Hg3OsSc4 (No. 123) / r2SCAN / osmium electric field gradient (Vzz): 16.3 ×10²¹ V/m² / EFG asymmetry (Os): 0.00 / modulus of the osmium nuclear quadrupole coupling e²Qq/h: 339 MHz / Os NQR frequency ν_NQR (highest line): 170 MHz
AuGe2S2 (C2/m) / r2SCAN+rVV10 / gold electric field gradient (Vzz): -34.9 ×10²¹ V/m² / EFG asymmetry (Au): 0.01 / modulus of the gold nuclear quadrupole coupling e²Qq/h: 462 MHz / Au NQR frequency ν_NQR (highest line): 231 MHz